First-principles data

formula; space group; system; method; remark; result
Al3AsSe3; Cm; -; r²SCAN+rVV10; without LO-TO splitting; top optical phonon 436 cm-1
MnFeV4O12; C2; -; r²SCAN+U and HSE06; -; static permittivity 8.8
CuC4N2H4Cl2; C2/m; -; r²SCAN+rVV10 and HSE06; -; highest polar longitudinal frequency 3226 cm-1
β-Ca3Al2N4; -; hole carriers; r²SCAN + SOC; -; "Seebeck coefficient at 300 K (doping 1e+18 per cm³) 569 μV/K; Seebeck coefficient at 300 K (doping 1e+19 per cm³) 372 μV/K; Seebeck coefficient at 300 K (doping 1e+20 per cm³) 188 μV/K; Seebeck coefficient at 300 K (doping 1e+21 per cm³) 59 μV/K"